Calculated properties

crystal  system  functional  remark  activation barrier from the separately adsorbed reactants [eV]
CHC(O)CHCC(C)CC + O → CCC(C)CCHC(C)O + OH reaction with all species adsorbed on Ru(101̄1)  -  RPBE//rev-vdW-DF2  -  1.70
elementary step *Si₂H₆ + *F → *SiH₃SiH₂ + *HF on the Si-terminated (011) surface of IrSi (b < a < c setting)  -  r2SCAN+rVV10//rev-vdW-DF2  the same calculation in rev-vdW-DF2 missed its lab check; the path may rise further; only an estimate, as no saddle converged  0.31
surface reaction Al(C₂H₅)₃* + TiI₄* → Al(C₂H₅)₃I* + TiI₃* on the Al-terminated γ-TiAl(110) surface  -  optB88-vdW//rev-vdW-DF2  the same calculation in rev-vdW-DF2 missed its lab check; an adsorbed state has a lower form, perhaps behind a barrier; a lower minimum lies just before the saddle; only an estimate, as no saddle converged; the top lies below the separated reactants or products  -0.69
the reaction Ti(N(CH3)2)2Cl2* + H* → Ti(N(CH3)2)Cl2* + HN(CH3)2* on N/Ti-terminated TiN(100)  -  optB88-vdW//rev-vdW-DF2  the same calculation in rev-vdW-DF2 missed its lab check; the saddle is only one stage's, and another may be higher; DFT didn't follow the whole path  1.48
reaction Ru(acac)2* + H* → Ru(acac)* + Hacac* on Al-terminated RuAl(100)  Hacac: acetylacetone (enol), acac: acetylacetonate  optB88-vdW//rev-vdW-DF2  the same calculation in rev-vdW-DF2 missed its lab check; only an estimate, as no saddle converged  2.47
BF* + H* -> HF* + B* step on the Ir(211) slab  -  rev-vdW-DF2  this method missed its lab check  1.95
step CpTiCl3 + AlH₂ → CpTiCl2 + AlH₂Cl with all species adsorbed on the Al-terminated Al₃Ti(110) facet  -  r2SCAN+rVV10//rev-vdW-DF2  the same calculation in rev-vdW-DF2 missed its lab check; may include the slab's own magnetism; only an estimate, as no saddle converged  0.35
reaction Mo(acac)* + O* → Mo(CH3C(O)CC(CH3)O)* + OH* on Mo(110)  acac: acetylacetonate  optB88-vdW//rev-vdW-DF2  the same calculation in rev-vdW-DF2 missed its lab check; the barrier may be far too high, as the path may not begin at the reactant's lowest pose  1.82
reaction MoO2Cl2* + SiCl3* → MoO2Cl* + SiCl4* on Mo/Si-terminated tetragonal MoSi2(110)  -  r2SCAN+rVV10//rev-vdW-DF2  the same calculation in rev-vdW-DF2 missed its lab check  0.86
HF* + O* -> OH* + F* step on the Rh(211) slab  -  rev-vdW-DF2  this method missed its lab check; a lower minimum lies just before the saddle; the top lies below the separated reactants or products  -0.09
elementary step MoO₂(NH)Cl₂* + H* → MoO₂(NH)Cl* + HCl* on β-Mo₂N(001) with mixed Mo/N termination  -  optB88-vdW//rev-vdW-DF2  the same calculation in rev-vdW-DF2 missed its lab check; only an estimate, as no saddle converged  2.04
surface reaction Al(C₂H₅)* + H* = Al* + C₂H₆* on the Al/Ir-terminated (110) facet of IrAl  -  r2SCAN+rVV10//rev-vdW-DF2  the same calculation in rev-vdW-DF2 missed its lab check  1.90
CH₃CH₂OH + O → CH₃CH₂O + OH reaction with all species adsorbed on W(110)  -  optB88-vdW//rev-vdW-DF2  the same calculation in rev-vdW-DF2 missed its lab check; a lower minimum lies just before the saddle  0.29
the reaction Ni(acac)2* + H* → Ni(acac)* + Hacac* on Al/Ni-terminated NiAl(110)  Hacac: acetylacetone (enol), acac: acetylacetonate  RPBE//rev-vdW-DF2  only an estimate, as no saddle converged  1.06
reaction NbCl* + H* → Nb* + HCl* on Si-terminated NbSi₂(101̄2)  -  rev-vdW-DF2  this method missed its lab check  2.80
reaction Ni(acac)* + O* → Ni(CH3C(O)CHC(CH2)O)* + OH* on Ni(111)  acac: acetylacetonate  RPBE//rev-vdW-DF2  the barrier may be too low, as DFT didn't follow the whole path  1.56